## monoclinic ZrO₂, Zn_Zr center, charge -2, no free-carrier scattering, 1e20 defects/cm³, averaged over directions
PBEsol (partly with r2SCAN force constants) + T-matrix and Boltzmann transport results
remark: the same calculation in r2SCAN missed its lab check on dopants that give free carriers; the host's anharmonic force constants fit less well than usual
lattice thermal conductivity at 300 K with defect scattering from the mass difference only: 10.6 W/m·K